{"formula": "Ti₁₆Sn₃RuO₄₀", "sg": "#1", "xc": "r²SCAN", "net moment [μB/atom]": 0.00}
{"formula": "Rb₂₄Pb₇SnF₄₈", "sg": "#2", "xc": "r²SCAN", "net moment [μB/atom]": 0.00}
{"formula": "Ca₁₆Ge₁₅O₄₆(CO₂)", "sg": "#2", "xc": "r2SCANh", "net moment [μB/atom]": 0.00}
{"formula": "ordered In₁.₇₅Al₀.₂₅Se₅", "sg": "#8", "xc": "r2SCAN+rVV10", "net moment [μB/atom]": 0.00}
{"formula": "YPdAg", "sg": "#62", "xc": "r²SCAN", "net moment [μB/atom]": 0.00}
{"formula": "RhBiSb", "sg": "#14", "xc": "r²SCAN", "net moment [μB/atom]": 0.00}
{"formula": "Mn₅Zn₂Si", "sg": "#139", "xc": "r²SCAN", "remark": "the magnetic order is undecided", "net moment [μB/atom]": 0.94}
{"formula": "CsPd₂In₉", "sg": "#191", "xc": "r2SCAN+rVV10", "net moment [μB/atom]": 0.00}